Computed values

Formula & Symmetry & System & Functional & Remark & Dipolar hyperfine constant T for ⁴⁷Ti (A∥ = a_iso + 2T) [MHz] \\
\hline
rutile titanium dioxide & P42/mnm, tetragonal & gallium–hydrogen defect pair (Ga_Ti–H_i), charge -1, spin 1/2, about C1 symmetry, nucleus: Ti with 6 O at 1.86 to 2.05 Å, 2.88 Å from the atom with the most spin & DD-PBE0 on HSE06 geometries & hardly checked against measurements for such a metal; the orbital term is left out, and may be large & -1.42 \\
HfO2 & Pca21 & Ti on Hf's site, charge +2, spin 1, about C1 symmetry, nucleus: Ti with 7 O at 1.91 to 2.25 Å, part of the defect, 2.25 Å from the atom with the most spin & r2SCAN on HSE06 geometries & transition-metal guests' couplings missed their lab check; a lower, rearranged state exists; the electron may be partly the host's own; the orbital term is left out, and may be large; in a test radical the isotropic part was over 25% off the all-electron value & 0.07 \\
hafnium silicate (HfSiO4) & I41/amd, tetragonal & phosphorus–titanium defect pair (PSi–TiHf), charge 0, spin 1/2, about C2v symmetry, nucleus: Ti with 8 O at 2.08 to 2.63 Å, part of the defect and with the most spin & hybrid DFT (HSE06) & transition-metal guests' couplings missed their lab check; the orbital term is left out, and may be large & 19.0 \\
MgO & Fm-3m & Sc on Mg's site next to Ti on Mg's site, charge +1, spin 1, about C2v symmetry, nucleus: Ti with 6 O at 2.13 to 2.16 Å, part of the defect and with the most spin & hybrid DFT (HSE06) & transition-metal guests' couplings missed their lab check; the orbital term is left out, and may be large & -5.86 \\